AlBNSb [P3m1] by r2SCAN+rVV10 (remark: doubtful: it includes the strain energy of another functional's geometry) -> formation energy from the elements -0.28 eV/atom